When Bi substituting for Se (site 1 of 2) in WSeS (space group P-1) (1 in 8) is calculated with rev-vdW-DF2 (remark: doubtful: the moment doesn't fit the electron count, so bands are partly filled on this k-mesh), the total magnetic moment per cell is 0.725 μB and the largest on-site spin moment is 0.153 μB.
When a neutral interstitial H atom (H_i) in AsFe2SbO6 (space group R3m, no. 160) (30-site supercell) is calculated with DFT-PBE (remark: doubtful), the total magnetic moment per cell is 0.112 μB and the largest on-site spin moment is 3.755 μB.
We ran r²SCAN+D3(BJ) on a neutral Mg vacancy in β-MgCl2 (space group P-3m1) (under +1% of biaxial strain in the (0001) plane, 27-atom cell) and found that its total magnetic moment per cell is 2 μB and its largest on-site spin moment is 0.238 μB.
When a neutral N vacancy (Vac_N) (site 5 of 8) in Al3V3N8 (space group Pm, no. 6) (28-site supercell) is calculated with DFT-PBEsol (remark: doubtful: the moment doesn't fit the electron count, so bands are partly filled on this k-mesh), the total magnetic moment per cell is 0.848 μB and the largest on-site spin moment is 0.325 μB.
When substitutional Sn on the Sb site (Sn_Sb) in SbFeO3 (space group R3c, no. 161) (site fraction 1/6) is calculated with DFT-PBEsol (remark: doubtful), the total magnetic moment per cell is 0.118 μB and the largest on-site spin moment is 3.596 μB.
When Zn substituting for Ga (site 2 of 2) in YGa2N3 (space group P3m1) (1 in 8) is calculated with WC, the total magnetic moment per cell is 0.984 μB and the largest on-site spin moment is 0.195 μB.
We ran PBEsol+D3 on neutral antisite P on the Cl sublattice (P_Cl) in Ba2PCl (space group R-3m, no. 166) (28-site supercell) and found that its total magnetic moment per cell is 2 μB and its largest on-site spin moment is 0.596 μB.
When a neutral Br vacancy (V_Br) in SiS2-type BeBr2 (30-site supercell) is calculated with rev-vdW-DF2, the total magnetic moment per cell is 1 μB and the largest on-site spin moment is 0.167 μB.
When substitutional Pb on the Sb site (Pb_Sb) (site 1 of 2) in a sheet of ScBiSb2Te6 (site fraction 1/4) is calculated with WC (remark: doubtful), the total magnetic moment per cell is 0.000 μB and the largest on-site spin moment is 0.000 μB.
We ran DFT (r2SCAN) on substitutional Al on the Cd site (Al_Cd) (site 2 of 4) in Cd4ZnS3Se2 (space group R3m, no. 160) (8.33% Al doping) (remark: doubtful) and found that its total magnetic moment per cell is 0.008 μB and its largest on-site spin moment is 0.000 μB.
We ran DFT-PBE on a neutral W vacancy (V_W) (next to 3 S and 3 Se) in W2SSe3 (space group P3m1, no. 156) (24-site supercell) (remark: doubtful) and found that its total magnetic moment per cell is 0.367 μB and its largest on-site spin moment is 0.054 μB.
We ran DFT-PBE on a neutral O vacancy (next to 2 Zr) in Ba2ZrTiO6 (space group P4mm) (30-atom cell) (remark: doubtful) and found that its total magnetic moment per cell is 0.323 μB and its largest on-site spin moment is 0.026 μB.